DFT results

Y$_{2}$PtZn (space group P4/mmm); r²SCAN-L; ΔH$_{f}$ -0.82 eV/atom